DFT results

At the r2SCAN ΔSCF level, an O atom (neighbours Ga at 1.81 Å (which has 5 O), Zn at 1.93 Å (4 O), Zn at 1.96 Å (4 O); 3.48 Å from the defect) at an O vacancy holding one H (charge +1; as H on metal; the missing O was bonded to 1 Ga and 3 Zn; nearest metals Ga at 1.9 Å, Zn at 2.1 Å, Zn at 2.7 Å, Zn at 3.3 Å and Zn at 3.4 Å) in amorphous InGaZnO4 of low density (5.53 g/cm³) (remark: not checked against measurements; a learned potential made the glass; without the cell's charged background, about 0.2 eV higher per unit of positive charge) shows a core-electron binding energy shift ΔCEBE of O 1s from the O mean in the defect-free film of -0.81 eV.